Simulation summary

formula, theory, remark, activation barrier from the adsorbed reactant [eV], energy of the transition state relative to the gas-phase reactant [eV]
CH3Cl_ads → CH3_ads + Cl_ads on silicon-terminated CoSi2(111), r2SCAN+rVV10//rev-vdW-DF2, the same calculation in rev-vdW-DF2 missed its lab check, 1.00, 0.70